DFT results

## TlCdZrF7 (Cmcm), neutral F vacancy (site 4 of 4), 40-atom cell
PBEsol results
total spin magnetic moment of the cell: 1 μB

## ilmenite-type nickel titanate, molybdenum at the titanium position, 12.5% Mo-doped
PBEsol results
remark: not the ground state
total spin magnetic moment of the cell: 14 μB
max. atomic spin moment ms: 1.492 μB

## Mg2TaN3 (C2/m), Mo substituting for Ta, 1 in 6
r2SCAN+D3(BJ)-ATM results
total spin magnetic moment of the cell: 1 μB

## ordered chalcopyrite zinc tin phosphide, niobium at the tin position, 1 in every 8 substituted
TASK results
total spin magnetic moment of the cell: 1 μB
max. atomic spin moment ms: 0.742 μB

## InBN2 (I-42d), carbon at the nitrogen position, 1 in every 16 substituted
PBEsol results
total spin magnetic moment of the cell: 1 μB
max. atomic spin moment ms: 0.160 μB

## NbNaKOF5 (P4/nmm), neutral sodium monovacancy, 36-atom supercell
PBEsol results
total spin magnetic moment of the cell: 1 μB
max. atomic spin moment ms: 0.243 μB

## TiN3Cl3 (P-1), oxygen at the chlorine position (site 3 of 3), 8.33% O-doped
r2SCAN+D3(BJ) results
total spin magnetic moment of the cell: 1 μB
max. atomic spin moment ms: 0.487 μB

## Ga3BN3P (P3m1), neutral phosphorus monovacancy, 32-atom supercell
r²SCAN results
total spin magnetic moment of the cell: 1 μB
max. atomic spin moment ms: 0.153 μB

## calcium tungstate (CaWO4) (I41/amd), nitrogen at the oxygen position, 1 in every 24 substituted
r²SCAN results
total spin magnetic moment of the cell: 1 μB

## lanthanum lutetium niobium oxide LaLuNb2O8 (P2), fluorine at the oxygen position (site 1 of 4), 1 in every 16 substituted
r2SCAN+D3(BJ) results
total spin magnetic moment of the cell: 1 μB
max. atomic spin moment ms: 0.353 μB

## Zn4P6N12O (I-43m), antimony at the zinc position, 1 in every 8 substituted
GAM results
total spin magnetic moment of the cell: 0.999 μB
max. atomic spin moment ms: 0.298 μB

## vanadium iron gallium selenide V3FeGaSe8 (R3m), neutral selenium monovacancy (next to 1 Fe and 2 V), 26-atom supercell
HSE06 results
remark: doubtful: the cells may differ in a second way, such as a distortion that only some of them made, so their differences needn't come from the stated change
total spin magnetic moment of the cell: 14 μB
max. atomic spin moment ms: 2.447 μB

## scheelite-type potassium perrhenate, neutral rhenium monovacancy, 24-atom supercell
optB86b-vdW results
total spin magnetic moment of the cell: 2.999 μB
max. atomic spin moment ms: 0.653 μB

## cesium lithium yttrium iodide Cs2LiYI6 (Fm-3m), neutral yttrium monovacancy, 40-atom supercell
PBEsol results
remark: doubtful: the moment doesn't fit the electron count, so bands are partly filled on this k-mesh
total spin magnetic moment of the cell: 0.566 μB
max. atomic spin moment ms: 0.035 μB

## Sn3TiS6Se2 (P3m1), antimony at the tin position (site 3 of 3), 1 in every 12 substituted
r2SCAN+D3(BJ) results
remark: doubtful: the moment doesn't fit the electron count, so bands are partly filled on this k-mesh
total spin magnetic moment of the cell: 0.778 μB
max. atomic spin moment ms: 0.105 μB

## Ni-Zn compound Ni7Zn (Fm-3m), neutral interstitial oxygen atom, 32-atom supercell
HSE06 results
remark: doubtful: the cells may be in different spin or electronic states, so their differences needn't come from the stated change
total spin magnetic moment of the cell: 21.35 μB
max. atomic spin moment ms: 0.933 μB

## tungsten aluminum oxide WAlO4 (C2/m), cobalt at the aluminum position, 25% Co-doped
PBEsol results
remark: doubtful
total spin magnetic moment of the cell: 0.500 μB
max. atomic spin moment ms: 0.329 μB

## monoclinic indium tantalate, platinum at the tantalum position, 25% Pt-doped
r2SCAN+D3(BJ)-ATM results
total spin magnetic moment of the cell: 1 μB
max. atomic spin moment ms: 0.326 μB

## strontium indium tin oxide SrIn2SnO6 (R3), rubidium at the strontium position, 1 in every 4 substituted
optB88-vdW results
total spin magnetic moment of the cell: 1 μB
max. atomic spin moment ms: 0.155 μB

## MgO2 (Pa-3), B substituting for O, 1 in 32
DSH results
total spin magnetic moment of the cell: 1 μB

## PdSe6I2, As substituting for Se (site 2 of 3) in a sheet, 1 in 24
r²SCAN results
total spin magnetic moment of the cell: 1 μB
max. atomic spin moment ms: 0.407 μB

## Cd2Rb2OSe2 (C2/m), neutral cadmium monovacancy, 28-atom supercell
PBEsol results
remark: doubtful: the moment doesn't fit the electron count, so bands are partly filled on this k-mesh
total spin magnetic moment of the cell: 1.196 μB
max. atomic spin moment ms: 0.318 μB

## potassium chromium oxide K3CrO8 (I-42m), neutral native oxygen interstitial, 24-atom supercell
OFR2 results
total spin magnetic moment of the cell: 2 μB
max. atomic spin moment ms: 1.125 μB

## hafnium zirconium titanium sulfide HfZrTiS6, chlorine at the sulfur position (next to 2 Hf and 1 Zr) in a sheet, 8.33% Cl-doped
PBEsol results
remark: doubtful
total spin magnetic moment of the cell: 0.333 μB
max. atomic spin moment ms: 0.108 μB